DFT results

With r2SCAN+rVV10, we obtain for initially bare rutile TiO2(110), after adsorbing 5.2 HF per nm² (1.15 nm² cell) (remark: a rebuilt layer, which a real surface needn't reach; from a provisional projection; sensitive to the slab's thickness) a mean F-Ti ICOHP (added F bonded to 2 Ti) of -3.24 eV and a mean F-Ti bond order ICOBI (added F bonded to 2 Ti) of 0.38.